When the C_2O≡Si• center near the SiO2/3C-SiC(001) interface (0.8 Å into the 3C-SiC from interface 1, total charge 0, reaction: Si• + H2 → Si-H + H) is calculated with r2SCAN (remark: one path at one site in one model; the same calculation in HSE06 missed its lab check), the transition-state energy relative to the isolated neutral dangling bond and gas-phase H2 is 1.51 eV and the reaction energy at infinite separation of reactants and products is 1.21 eV.